r²SCAN predicts that In3NO3 (space group #166) has a formation energy per atom of -1.3 eV atom⁻¹.
MACE-MPA-0 (machine-learned potential) predicts that Al4In2P3As3 (space group #156) has a formation energy per atom of -0.4 eV atom⁻¹.
LDA predicts that the calcium magnesium telluride Ca2MgTe3 (space group #164) has a formation energy per atom of -1.4 eV atom⁻¹.
HSE06 gives NaGeO6I (space group P312) a formation energy per atom of -1.1 eV atom⁻¹.
TM predicts that Bi2CrAlO6 (space group R3) (remark: doubtful: it includes the strain energy of another functional's geometry) has a formation energy per atom of -2.0 eV atom⁻¹.
MS2 predicts that the hafnium zirconium boride HfZr2B6 (space group #191) has a formation energy per atom of -1.0 eV atom⁻¹.
LDA predicts that In7As2Bi5 (space group R3m) (remark: doubtful: it includes the strain energy of another functional's geometry) has a formation energy per atom of 0.0 eV atom⁻¹.
r²SCAN gives Sc2PdCu2 (space group I4/mmm) a formation energy per atom of -0.5 eV atom⁻¹.
OFR2 gives the zirconium niobium carbide ZrNb3C4 (space group #47) a formation energy per atom of -0.8 eV atom⁻¹.
PBEsol predicts that In2Al2PSb3 (space group R3m) has a formation energy per atom of -0.1 eV atom⁻¹.
SCAN gives Ca2AuAl7 (space group P-4m2) a formation energy per atom of -0.4 eV atom⁻¹.
LDA predicts that Rh3CuGa2 intermetallic (space group #164) (remark: doubtful: it includes the strain energy of another functional's geometry) has a formation energy per atom of -0.5 eV atom⁻¹.
r²SCAN+D3(BJ) gives Cu2Rb2SSe (space group #38) a formation energy per atom of -0.8 eV atom⁻¹.
r²SCAN gives the strontium zinc germanide Sr2Zn3Ge (space group #166) a formation energy per atom of -0.3 eV atom⁻¹.
PET-OMat-S (machine-learned potential) gives the scandium gallium arsenide Sc4GaAs5 (space group #44) a formation energy per atom of -0.7 eV atom⁻¹.
r²SCAN gives Cu2CaSiS4 (space group #121) a formation energy per atom of -1.0 eV atom⁻¹.
r²SCAN predicts that the calcium iridium germanide CaIrGe3 (space group #107) has a formation energy per atom of -0.5 eV atom⁻¹.
PBEsol predicts that Cs4K3RbTe4 (space group P-43m) has a formation energy per atom of -1.0 eV atom⁻¹.
PBEsol+D3(BJ) gives Cu5Ga intermetallic (space group #65) (remark: doubtful: it includes the strain energy of another functional's geometry) a formation energy per atom of -0.1 eV atom⁻¹.
HSE06 gives the molybdenum sulfide MoS3 (space group #74) a formation energy per atom of -0.2 eV atom⁻¹. In the lab, MoS3 (phase not stated) shows a formation enthalpy of -61 kcal/mol (298 K).
r²SCAN+SOC gives TaTi5Rh2 intermetallic (space group #115) (remark: doubtful: it includes the strain energy of another functional's geometry) a formation energy per atom of -0.4 eV atom⁻¹.
HSE06 predicts that the lanthanum lutetium oxide La4Lu2O9 (space group #164) has a formation energy per atom of -3.5 eV atom⁻¹.
MACE-MPA-0+D3(BJ) (machine-learned potential) predicts that Ca2NaSbO (space group #123) has a formation energy per atom of -1.8 eV atom⁻¹.
HSE06 gives the tungsten zirconium silicide WZrSi2 (space group #11) a formation energy per atom of -0.5 eV atom⁻¹.